AlCl3/Ge(100)-(2×1)-H (one H bonded to each dimer atom), associative (non-dissociative) adsorption at 0.78 nm⁻² by RPBE-D3//r2SCAN+rVV10 (remark: not checked against measurements) => E_ads (vs. ½ Al2Cl6) -0.24 eV
GaN (0001) surface, 2×2, Ga adatoms, otherwise adsorbate-free, reaction InCH3(g) → InCH3* (adsorption of a growth species), A = 1.05 nm² per surface cell by rev-vdW-DF2//r2SCAN+rVV10 (remark: not checked against measurements) => Ead (< 0 for a bound adsorbate) -2.19 eV
clean GaP(001)-2×4 with mixed dimers, reaction InCl(g) → InCl* (adsorption of a growth species), 2.36 nm² cell by RPBE//r2SCAN+rVV10 (remark: not checked against measurements) => adsorption energy (negative if bound) -0.62 eV
AlCl3 adsorbed on the hydroxylated (10-10) surface of wurtzite ZnO carrying 3.0 terminal OH, 3.0 bridging OH and 3.0 H2O per nm², associative (non-dissociative) adsorption at 0.75 nm⁻² by rev-vdW-DF2//r2SCAN+rVV10 (remark: not checked against measurements; a bond of the surface opens) => E_ads (vs. ½ Al2Cl6) -1.60 eV
one HF molecule on free-standing monolayer 1H-MoS2 with one S vacancy in the upper face by RPBE-D3(0) on r2SCAN+rVV10 geometries (remark: r2SCAN+rVV10 missed its lab check on the few such cases measured) => adsorption energy (in its physisorption well on the upper side, negative if bound) -0.239 eV
atomic O on the Si-terminated C54-TiSi2(111) surface, axes a < b < c, 1.5 O atoms/nm², most stable site by RPBE on rescaled rev-vdW-DF2 geometries (remark: the same calculation in rev-vdW-DF2 missed its lab check on pure metals; the clean surface is partly reconstructed) => adsorption energy Ead of oxygen with μ_O = E(H2O) − E(H2) (gas-phase molecules, Ead < 0 exothermic) -0.82 eV
AlMe3 adsorbed on bare IrO2(110), associative (non-dissociative) adsorption at 0.83 nm⁻² by rev-vdW-DF2 (remark: the same calculation in r2SCAN+rVV10 missed its lab check; the thin slab distorts; at best metastable, as a reacted form is lower in r2SCAN+rVV10) => adsorption energy referenced to half a gas-phase Al2Me6 dimer -1.50 eV
AlCl3 adsorbed on hydroxylated α-quartz SiO2(0001) with 9.7 geminal OH groups per nm², associative (non-dissociative) adsorption at 0.70 nm⁻² by r2SCAN+rVV10 (remark: this method missed its lab check) => E_ads (vs. ½ Al2Cl6) -0.95 eV
atomic P on the W(110) surface, 1.8 P atoms/nm², most stable site by RPBE on rescaled rev-vdW-DF2 geometries (remark: the same calculation in rev-vdW-DF2 missed its lab check on pure metals) => adsorption energy of P relative to gas-phase PH3 − 3/2 H2 (negative = exothermic) -2.25 eV
atomic P on the Ni/Si-terminated NiSi(010) surface, axes b < a < c, 1.7 P atoms/nm², most stable site by rev-vdW-DF2 (remark: this method missed its lab check on pure metals) => adsorption energy of P relative to gas-phase PH3 − 3/2 H2 (negative = exothermic) -1.43 eV
AlMe2Cl adsorbate on Si(100)-(2×1) with every dimer atom carrying one Br, associative (non-dissociative) adsorption at 0.85 nm⁻² by RPBE-D3//r2SCAN+rVV10 (remark: not checked against measurements; at best metastable, as a reacted form is lower in r2SCAN+rVV10) => adsorption energy referenced to half a gas-phase [AlMe2Cl]2 molecule 0.19 eV
AlMe2Cl adsorbed on β-Si3N4(0001) with 6.0 Si-H and 6.0 NH per nm², associative (non-dissociative) adsorption at 0.67 nm⁻² by ωB97M-V//r2SCAN+rVV10 (remark: not checked against measurements) => adsorption energy referenced to half a gas-phase [AlMe2Cl]2 molecule -0.53 eV
one Kr atom on free-standing monolayer h-BN with a four-atom hole (one N and its three neighbours) whose 6 rim atoms are replaced by O by HSE06-D3(BJ) on r2SCAN+rVV10 geometries (remark: r2SCAN+rVV10 missed its lab check on the few such cases measured) => physisorption binding energy Eb (negative for a bound state) -0.149 eV
H-covered AlN(0001) with a 2×2 N-adatom reconstruction, reaction GaCH3(g) → GaCH3* (adsorption of a growth species), A = 1.00 nm² per surface cell by r2SCAN+rVV10 (remark: not checked against measurements; includes a rearrangement of the surface; other bonds change too) => Ead (< 0 for a bound adsorbate) -1.99 eV
BH3 adsorbed on Si0.5Ge0.5(100)-(2×1), with one H on each dimer atom, coverage 0.82 per nm², intact by r2SCAN+rVV10 (remark: not checked against measurements; one random arrangement of the alloy) => E_ads (vs. ½ B2H6) 0.19 eV
AlMe3 adsorbed on bare WC(0001), ending in W, associative (non-dissociative) adsorption at 1.14 nm⁻² by rev-vdW-DF2 (remark: the same calculation in r2SCAN+rVV10 missed its lab check; at best metastable, as a reacted form is lower in r2SCAN+rVV10) => adsorption energy referenced to half a gas-phase Al2Me6 dimer -1.70 eV